Simulation summary

InGa3(BO3)4 in R32, gap: G0W0; G0W0@r²SCAN; minimum vertical gap from one-shot GW before the excitonic correction 5.64 eV
rhombohedral SiO2 in #166, gap: G0W0; G0W0@r²SCAN; minimum vertical gap from one-shot GW before the excitonic correction 9.17 eV